{"compound": "tungsten diarsenide (WAs2)", "space_group": "C2/m", "system": "biaxially strained by +1.6% in the (001) plane", "method": "hybrid DFT (HSE06)", "electronic DOS in a window of about ±0.2 eV centered on the Fermi energy [states/eV per atom]": 0.316}